MoWTe4, isolated sheet, under an in-plane biaxial strain of +1.5% by DFT (LDA) -> lowest Γ-point phonon frequency excluding acoustic modes (imaginary reported as negative) 71.98 cm⁻¹